r2SCAN run on La3SbN2 (space group Pmmn) finished: B_0 = 69 GPa
r2SCAN run on ordered Mg2In2.5Al0.5 (space group P4/mmm, tetragonal) finished: imaginary part of the dielectric constant due to interband transitions at 3 eV = 6.0, imaginary part of the dielectric constant due to interband transitions at 5 eV = 1.1
r2SCAN run on YZrCu6 (space group Pmm2, orthorhombic) finished: ω_p = 3.77 eV, Fermi-surface rms average of v_F = 3.60 ×10⁵ m/s, ρ_0λ product = 14.1 ×10⁻¹⁶ Ω m², minimum plasma energy ħω_p = 3.14 eV, maximum Drude plasma frequency = 4.26 eV, ρλ along the most favorable axis = 11.4 ×10⁻¹⁶ Ω m²
r2SCAN+rVV10 run on Ca4PuSe5 (space group I4/mmm, tetragonal) finished: electronic density of states at the Fermi level N(E_F) = 0.16 per eV per atom
r2SCAN+rVV10 run on Cs2Ni2RhS4 (space group Fmmm, orthorhombic) finished: electronic density of states at the Fermi level N(E_F) = 0.23 per eV per atom
r2SCAN+rVV10 run on Rb3Sc3CrSe8 (space group R-3m, rhombohedral) finished: volume = 27.6 Å³ per atom
r2SCAN run on SrLa3Pt8 (space group R3m, rhombohedral) finished: ω_p = 3.43 eV, Fermi-surface rms average of v_F = 4.15 ×10⁵ m/s, ρ_0λ product = 18.1 ×10⁻¹⁶ Ω m², minimum plasma energy ħω_p = 3.38 eV, maximum Drude plasma frequency = 3.52 eV, ρλ along the most favorable axis = 17.2 ×10⁻¹⁶ Ω m²
r2SCAN run on Pt2Sn (space group I4/mmm, tetragonal) finished: volume = 19.3 Å³ per atom